Calculated properties

Calculations on self-trapped holes (a peroxide at charge +2) in amorphous InGaZnO4 (on atoms within a few Å of an O site at the top of the valence band, originally bonded to Ga at 1.79 Å, Zn at 1.90 Å, Zn at 2.05 Å, Fermi level at the conduction band minimum, against the perfect film) with HISS (remark: a learned potential made the glass; not checked against measurements, and a related check on crystals missed; one site in one model) yield a defect formation energy, q = +2 of 4.05 eV.